Ca₂Pt₃CuAl₄ (C222, #21), Ni substitutional on Al (NiAl) (site 1 of 3), 1 in 12 by DFT-r2SCAN -> lattice parameter along the a axis 6.004 Å, b 6.034 Å, cell parameter along the c axis 10.13 Å, average nearest-neighbor distance at the 4-coordinate dopant site 2.537 Å, atomic volume change ΔΩ/Ω0 -1.095 %
Sc₄Rh₂CoZn (R-3m, #166), Ag substitutional on Rh (AgRh), 1 in 8 by r²SCAN+rVV10 -> substitution energy E_sub 1.6 eV